wurtzite-type GaN with scandium substituted on 8.33% of the cation sites, (0001) film, -3% biaxial strain, Ga₄₄Sc₄N₄₈ SQS cell, homogeneous polarization switching via the h-BN-like structure
functional: PBEsol
ferroelectric polarization P_s along c, half of the total reversal 2P_s: 143.3 μC/cm²

wurtzite-type AlN, uniform switching path through layered-hexagonal, (0001) film, ε_biax = -2%
functional: LDA
ferroelectric polarization P_s along c, half of the total reversal 2P_s: 146.3 μC/cm²

wurtzite-type GaN with scandium substituted on 41.7% of the cation sites, zero stress, single Ga₂₈Sc₂₀N₄₈ SQS, homogeneous polarization switching via the nonpolar h-BN-like phase
functional: LDA
ferroelectric polarization P_s along c, half of the total reversal 2P_s: 112.9 μC/cm²

wurtzite AlN with B on 16.7% of the cation sites, (0001) film at 0% biaxial strain, one quasi-random Al40B8N48 cell, uniform polarization reversal through the layered hexagonal structure
functional: r2SCAN
ferroelectric polarization P_s along c, half of the total reversal 2P_s: 143.0 μC/cm²